DFT results

zinc-blende SnC by SevenNet-0 (machine-learned potential) => volume 16 Å³/atom
ordered NiGe0.5Si0.5 [Pmc21] by DFT-r2SCAN => density of states within about 0.2 eV of the Fermi level 0.266 states/eV per atom